Calculated properties

Task: estimate the r2SCAN result for a Th5GeS4(011) slab in No. 71.
Answer: surface energy 1.09 J/m²

Task: estimate the a hydrogen-like model (on r²SCAN+rVV10's band mass) result for Ag_Zn in ordered ZnTe0.5Se0.5 in No. 160 (remark: a hydrogen-like estimate).
Answer: defect's acceptor level, above the valence-band top 0.06 eV and defect's deepest level, from the nearer band edge 0.06 eV

Q: What does r²SCAN+rVV10 give for intermetallic Hf2In5 in No. 127?
A: The formation energy is -0.26 eV per atom.

Q: What does r²SCAN+rVV10 give for Ca2Ga2Se5 in P-3m1?
A: The magnetic moment is 0.00 μB per atom.